First-principles data

cubic Sc-Pd-Al compound Sc2PdAl (Fm-3m) / DFT (r2SCAN) / permittivity at 633 nm (ε1) 2.7 / permittivity at 633 nm (ε2) 8.7
CaAg8Bi3 (P3m1) / DFT (r2SCAN) / permittivity at 633 nm (ε1) -4.9 / permittivity at 633 nm (ε2) 27
orthorhombic copper zirconium silicide Cu2ZrSi (Cmcm) / DFT (r2SCAN) / permittivity at 633 nm (ε1) 2.6 / permittivity at 633 nm (ε2) 23
Ba2CaSn6 (P-3m1) / DFT (r2SCAN) / permittivity at 633 nm (ε1) 0.14 / permittivity at 633 nm (ε2) 22